Computed values

Ga2Mn2Se5, nanosheet, parallel bilayer, Se-on-Ga stacking
functional: r2SCAN+rVV10
average DOS within approximately ±0.2 eV of the Fermi level: 0.058 states/eV per atom
maximum spin magnetic moment on a single atom: 4.524 μB
bilayer binding energy: 0.261 J/m²

AlLaTeSe [Pm], (1+1) SL
functional: DFT-r2SCAN
density: 5.551 g/cm³
mean nearest-neighbour distance: 2.752 angstrom
a-axis lattice constant: 4.464 angstrom
length of lattice vector b: 4.316 angstrom
c lattice constant: 6.161 angstrom
β (conventional cell): 110.2 degrees

InAlK2Sb2 [P2/m], (2+2) SL
functional: PET-OMAD-S (machine-learned potential)
atomic volume: 33.8 Å³ per atom

RuHfSi [P-6m2]
functional: DFT-PBEsol
atomic volume: 15.7 Å³ per atom